{"compound": "tetragonal Nb2CoAu", "space_group": "P4/mmm, No. 123", "method": "r2SCAN", "calculated band gap [eV]": 0.00}